DFT results

LDA predicts that the point defect Sb_In^{0} in tetragonal InSbTe2 [P4/mmm, no. 123] (vs. pure elements, 32 atoms/cell) (remark: doubtful) has an E_f of 0.8 eV.
PBEsol gives the point defect v_Y^{0} in rhombohedral Y2Ir3Ga [R-3m, no. 166] (vs. pure elements, 24 atoms/cell) an E_f of 3.2 eV.
HSE06 gives the point defect v_Fr^{0} in monoclinic FrCuCl3 [C2/c, no. 15] (vs. pure elements, 30 atoms/cell) (remark: doubtful: it includes the strain energy of another functional's geometry) an E_f of 5.6 eV.
PET-OMat-S (machine-learned potential) predicts that the point defect v_Ta^{0} in hexagonal ordered Ta0.5Nb1.5CN [P-6m2, no. 187] (vs. pure elements, 32 atoms/cell) has an E_f of 4.3 eV.
LDA predicts that the point defect Bi_i^{0} in cubic Bi5S8 [F-43m, no. 216] (supercell size: 26 atoms, chemical potential limit: Bi-rich) (remark: doubtful: it includes the strain energy of another functional's geometry) has an E_f of -2.0 eV.
r2SCAN+D3(BJ) predicts that the point defect Ta_i^{0} in orthorhombic TaW3S4Se4 [Imm2, no. 44] (vs. pure elements, 24 atoms/cell) (remark: doubtful: the cells may differ in a second way, such as a distortion that only some of them made, so their differences needn't come from the stated change) has an E_f of 1.0 eV.
r2SCAN predicts that the point defect v_Sc^{0} in trigonal Sc6O [P-31m, no. 162] (supercell size: 28 atoms, chemical potential limit: Sc-rich) has an E_f of 2.2 eV.
r2SCAN+D3(BJ)-ATM gives the point defect O_i^{0} in monoclinic Ti5O [C2/c, no. 15] (supercell size: 36 atoms, chemical potential limit: Ti-rich) (remark: doubtful: it includes the strain energy of another functional's geometry) an E_f of 0.3 eV.
PET-OMat-S (machine-learned potential) gives a neutral La vacancy (12-fold site) in La2Ag2Sn3 [P21/m] (28-atom cell, from the pure elements) an E_f of 3.1 eV.
LDA gives the point defect v_Ni^{0} (site 4 of 5) in monoclinic PtNi5GeSi5 [Pm, no. 6] (vs. pure elements, 24 atoms/cell) (remark: doubtful: it includes the strain energy of another functional's geometry) an E_f of 1.7 eV.
PBEsol predicts that the point defect v_Mo^{0} in monoclinic Ta3W3Mo [Cm, no. 8] (vs. pure elements, 28 atoms/cell) has an E_f of 4.1 eV.
r2SCAN gives the point defect H_i^{0} in hexagonal HfWRuC [P-6m2, no. 187] (vs. pure elements, 32 atoms/cell) an E_f of -0.5 eV.
TM predicts that a neutral Zr vacancy (site 2 of 3) in Zr3S4Te2 [P3m1] (36-atom cell, from the pure elements) (remark: doubtful: it includes the strain energy of another functional's geometry) has an E_f of 4.9 eV.
PET-OMAD-S (machine-learned potential) predicts that the point defect Pt_Si^{0} (site 1 of 3) in tetragonal La2Pt3AuSi4 [P-4m2, no. 115] (vs. pure elements, 30 atoms/cell) has an E_f of 1.2 eV.
BEEF-vdW gives the point defect v_W^{0} (next to 4 Ti and 4 W) in cubic TiTaW2 [F-43m, no. 216] (vs. pure elements, 32 atoms/cell) (remark: doubtful: it includes the strain energy of another functional's geometry) an E_f of 3.6 eV.
MACE-MPA-0 (machine-learned potential) gives a neutral In vacancy (site 3 of 4) in In4AlPSb4 [Cm] (30-atom cell, from the pure elements) an E_f of 1.2 eV.
PBEsol predicts that the point defect Nb_Ta^{0} in trigonal TaNb3W2C3 [P3m1, no. 156] (vs. pure elements, 36 atoms/cell) has an E_f of 0.2 eV.
HSE06 gives the point defect Si_i^{0} in orthorhombic Sr2Pt4Al3Si [C222, no. 21] (vs. pure elements, 30 atoms/cell) (remark: doubtful: it includes the strain energy of another functional's geometry) an E_f of 1.8 eV.
HSE06 predicts that the point defect Lu_Sr^{0} in orthorhombic SrLu2O4 [Cmcm, no. 63] (vs. pure elements, 28 atoms/cell) (remark: doubtful: it includes the strain energy of another functional's geometry) has an E_f of 0.8 eV.
PET-OMat-S (machine-learned potential) gives the point defect v_W^{0} in hexagonal ordered Mo0.5W0.5STe [P-6m2, no. 187] (vs. pure elements, 24 atoms/cell) (remark: doubtful: it includes the strain energy of another functional's geometry) an E_f of 5.2 eV.
MACE-MPA-0 (machine-learned potential) gives the point defect La_Pd^{0} in hexagonal La2PdAs2 [P63/mmc, no. 194] (vs. pure elements, 30 atoms/cell) an E_f of 2.2 eV.
r2SCAN predicts that the point defect v_Ag^{0} (site 2 of 3) in monoclinic CaAg6Al6 [C2/m, no. 12] (vs. pure elements, 26 atoms/cell) has an E_f of 0.9 eV.
r2SCAN+D3(BJ) gives a neutral Al vacancy (next to 4 As) in Al6PAs5 [C222] (48-atom cell, from the pure elements) (remark: doubtful: it includes the strain energy of another functional's geometry) an E_f of 4.7 eV.
r2SCAN+SOC gives the point defect v_Ba^{0} in hexagonal ordered Ba0.5Sr0.5 [P63/mmc, no. 194] (supercell size: 36 atoms, chemical potential limit: Ba-rich) (remark: doubtful: it includes the strain energy of another functional's geometry) an E_f of 1.1 eV.